Calculated properties

## hydrogen-terminated Ge(001)-2×1 surface, reaction H(g) + H* → H2(g) (abstraction by a radical) at a surface Ge atom, in-plane supercell area 2.56 nm²
HSE06-D3(BJ)//r²SCAN+rVV10 with a CCSD(T) cluster correction results
remark: not checked against measurements
reaction energy with both reactants and products at infinite separation: -1.43 eV
energy change from separated reactants to products still adsorbed on the surface: -1.46 eV
energy of desorption of the gaseous product: 0.03 eV

## clean TiN(100), N atom (bonded to H, C and N) of intact adsorbed benzotriazole, coverage 0.86 × 10¹⁴ cm⁻²
PBEsol ΔSCF on r²SCAN+rVV10 geometries results
remark: its lab check passed, but had no case like this
Fermi-referenced N 1s XPS binding energy calibrated to a single measured peak: 401.25 eV
XPS chemical shift of N 1s from the substrate component: 3.82 eV

## bare alpha-Al2O3(0001), ligand transfer O* + BBr3 → O-BBr2* + Br*, which hands Br to a top Al atom (originally bonded to 3 O), 1.37 nm² slab cell
r²SCAN+rVV10 results
remark: not checked against measurements
barrier height measured from the adsorbed state: 0.12 eV
transition-state energy vs. reactants at infinite separation: -0.70 eV
reverse activation barrier, Ea,rev: 2.62 eV
overall barrier (largest rise from any state to a later one): 0.12 eV

## 4H-carborundum, Al_Si-C_i, 4H polytype, charge 0, spin 1/2, on the quasi-cubic site of Si, about Cs symmetry, nucleus: Si with 4 C at 1.80 to 1.86 Å, 1.8 Å from the atom with the most spin, mean of 2 alike
r²SCAN on HSE06 geometries results
N↑ − N↓ in the atom's Voronoi cell: 0.054 electrons

## Σ83 (735)[11-2] symmetric tilt grain boundary in rock-salt TiC
RPBE results
remark: not checked against measurements
interfacial work of separation: 3.03 J m⁻²

## the reaction MoO(OH)N* → MoON* + OH* on Mo/N-terminated β-Mo2N(001)
rev-vdW-DF2 results
remark: this method puts whole depositions too far uphill
reaction energy E_rxn, non-interacting separate adsorbates: 0.70 eV

## SiMe3F adsorbed on Si0.5Ge0.5(100)-(2×1), with one H on each dimer atom, intact molecule, surface coverage 0.82 nm^-2
r²SCAN+rVV10 results
remark: not checked against measurements; one random arrangement of the alloy
binding energy to the surface (negative if bound): -0.34 eV

## gaseous GaMe(Me-amd), name: (N,N'-dimethylacetamidinato)(methyl)gallium
ωB97M-V//ωB97X-D3(BJ) results
energy of the optimised cation relative to the vertically ionised molecule: -1.28 eV
energy change on structural relaxation of the anion after vertical electron attachment: -0.54 eV

## gas-phase unimolecular decomposition of the Ru(CO)3(OH2) cation to the Ru(CO)3 cation and neutral H2O
ωB97M-V//ωB97X-D3(BJ) results
remark: not checked against measurements; far from the other functionals
E_diss at 0 K: 1.49 eV

## trinickel silicide (Ni3Si) (space group Pm-3m), vacancy-mediated Ni self-diffusion jump, hop length 2.45 Å, hop vector (0.5, 0, 0.5) in units of the lattice vectors a, b, c
RPBE + a wind-force scattering model results
remark: the same calculation in r2SCAN missed its lab check; may be far off, as the crystal has few carriers; not relaxed in its magnetic state; its sign is often wrong in transition metals
electron-wind parameter K = ρZ_wind for I ∥ jump vector, counted negative when the wind drives the atom along the electron flow: -72 μΩ-cm

## amorphous In-Ga-Zn-O (In:Ga:Zn = 4:1:1), In atom (neighbours O at 2.07, 2.09, 2.18 and 2.31 Å; H at 1.91 Å; nearest metal In at 3.33 Å; 1.91 Å from the defect) at interstitial H (charge -1; as H on metal; nearest metals In at 1.9 Å, In at 2.0 Å, Ga at 2.8 Å, In at 3.0 Å and In at 3.1 Å)
r2SCAN results
remark: such values missed their lab check, which had only other elements; a learned potential made the glass; usually not the lowest form at this charge
¹¹⁵In quadrupole coupling C_Q (eQV_zz/h): 167 MHz
quadrupolar asymmetry: 0.86

## dissociative splitting of N2(ads) to 2 N(ads) over Al-terminated Al3Ta (110)
rev-vdW-DF2 results
remark: not checked against measurements
reaction energy E_rxn, non-interacting separate adsorbates: -1.59 eV

## N(CH3)3 adsorbed on Rh(111) with a precoverage of 11.9 AlF nm⁻², slab cell with a surface area of 1.01 nm²
optB88-vdW//rev-vdW-DF2 results
remark: the same calculation in rev-vdW-DF2 missed its lab check on clean surfaces; the search may have missed a lower arrangement of the layer
ΔE_ads (negative for stable adsorption): -0.56 eV

## SiHN(CH3)2_ads → SiN(CH3)2_ads + H_ads on silicon-terminated TiSi2(111) with the C54 structure
rev-vdW-DF2 results
Si–H distance in the transition state, breaking bond: 2.13 Å
imaginary frequency of the transition state (magnitude, rigid slab): 414 1/cm
q_ads(TS), net Bader charge: -0.51 e
E_ZPE(TS) − E_ZPE(IS): -0.09 eV

## amorphous SiO2 with 4.1 OH per nm², reaction O-H* + HfCp2Cl2 → O-Hf(C5H5)2Cl* + HCl (HfCp2Cl2 = dichlorobis(cyclopentadienyl)hafnium) at a full inhibitor layer of (dimethylamino)trimethylsilane (bound by SiMe3(NMe2) + H* → SiC3H9* + C2H7N; 2.8 per nm²), 1.45 nm² cell
r²SCAN+rVV10 results
remark: one patch of a glass that a learned potential made; the slab has a lower form
atoms-in-molecules (AIM) charge of the reacting O atom at the transition state: -1.49 e
atoms-in-molecules (AIM) charge of the reacting H atom at the transition state: 0.60 e
atoms-in-molecules (AIM) charge of the reacting Hf atom at the transition state: 2.29 e
atoms-in-molecules (AIM) charge of the reacting Cl atom at the transition state: -0.71 e

## ruthenium monoaluminide (RuAl) (space group Pm-3m), (111) facet, outer planes as cut: Ru/Al/Ru/Al at depths of 0.0/0.9/1.7/2.6 Å
optB88-vdW//rev-vdW-DF2 results
remark: not checked against measurements
work function φ: 4.83 eV

## bare NiAl(110), surface Al atom (bonded to 6 Ni and 2 Al, and to F of the adsorbate; 0.2 Å above the adsorbate-free surface's top heavy atom; one of 2 alike) beside intact adsorbed TaF5, coverage 1.08 per nm²
PBEsol ΔSCF on r²SCAN+rVV10 geometries results
remark: its lab check passed, but had no case like this
XPS chemical shift of Al 2p3/2 from the substrate component: 0.50 eV

## gas-phase dissociation GaMeI → GaMe + I
PBE0-D3(BJ)//ωB97X-D3(BJ) results
remark: not checked against measurements
BDE(0 K): 1.87 eV

## NH3 adsorbed on Mo/Si-terminated tetragonal MoSi2(110)
detailed balance with unit sticking on r²SCAN+rVV10//rev-vdW-DF2 results
remark: the same calculation in rev-vdW-DF2 missed its lab check on binding energies
log10 of the desorption rate constant in s⁻¹ at 200 °C: 3.0
log10 of the desorption rate constant in s⁻¹ at 300 °C: 5.1
log10 of the desorption rate constant in s⁻¹ at 400 °C: 6.6

## Cu at the Σ3 (111)[1-10] symmetric tilt grain boundary of bcc Mo, solute on the roomiest Mo site, 0.69 nm² of boundary per solute atom
r2SCAN results
remark: this method missed its lab check
solute binding energy relative to a substitutional site in bulk Mo, negative if bound: -0.58 eV

## zero-bias MIM junction of FE Hf0.5Zr0.5O2(001) (Pca2_1) with Mo(110) on both sides, 8 cation planes thick, ordered alloy, bcc Mo strained to fit the film, abrupt single-domain model, polarization counted from cubic fluorite, with Ti in place of all the outermost cations at its top interface, polarized away from the top interface, at the interface that the polarization points away from
r²SCAN+rVV10 results
remark: not checked against measurements
interfacial separation (outermost film cations to first electrode plane): 2.89 Å
buckling of the interfacial electrode plane: 0.21 Å
areal Bader charge density of the nearer half of the electrode: 4.69 e/nm²
average net charge on the film's outermost oxygen atoms from Bader analysis: -1.17 e
maximum O–cation rumpling at the film's termination (positive for O outward): 1.62 Å

## cubic boron monoarsenide (space group F-43m), Fe_B defect, atoms exchanged with reservoirs of the pure elements
HSE06 results
remark: a hybrid suits this metal reservoir poorly; not checked against measurements
ΔHf (EF = E_VBM + Eg/2): 2.77 eV
favored charge state for the Fermi level at the gap center: -1 e
energy of formation for net charge +1 with the electron chemical potential at the VBM: 2.54 eV
energy of formation for net charge 0 with the electron chemical potential at the VBM: 2.80 eV
energy of formation for net charge -1 with the electron chemical potential at the VBM: 3.68 eV

## molybdenum mononitride (MoN) (space group Pnma), vacancy-mediated Ru diffusion, on the Mo site, paired with a V_Mo, axes b < c < a
PBEsol on r²SCAN geometries results
remark: not checked against measurements; the perfect host can distort, which makes this less sure; a lower path may be missing; activation energies built on it missed their lab check
migration energy along [010]: 3.14 eV
upper bound on the migration barrier within the (100) plane: 3.23 eV
upper-bound activation energy for migration in three dimensions: 3.33 eV
highest transition-state energy among the impurity hops, referenced to the ground-state impurity–vacancy complex: 2.75 eV

## antipolar orthorhombic (Pbca) ZrO2 with Y on 18.8% of the cation sites and compensating vacancies on 4.69% of the O sites, stress-free, one quasi-random Zr26Y6O61 cell
r²SCAN+rVV10 results
remark: the antipolar phase is strongly distorted; a more distorted form of the stress-free antipolar phase is lower
average Bader charge per Y atom: 2.25 e
average Bader charge per Zr atom: 2.68 e
average Bader charge per O atom: -1.36 e